Simulation summary

crystal  symmetry  method  average volume per atom [Å3/atom]
Al2B  P-3m1, No. 164  DFT (r2SCAN)  12.6
CuAuTa2Se5  P3m1, No. 156  r2SCAN+rVV10  20.7
YFeScCrN4  P21/m  DFT (r2SCAN)  11.1
Sr4S3  P4/mmm, No. 123  DFT (r2SCAN)  31.8
Sc6Hf2H15  Imm2, No. 44  DFT (r2SCAN)  9.2
Cr2Cu5Ga3  Pmmm, No. 47  DFT (r2SCAN)  13.1
TiMn3RuP4  P21/m, No. 11  r2SCAN+rVV10  14.5
BaAgO2  P4/mmm  hybrid DFT (HSE06)  16.7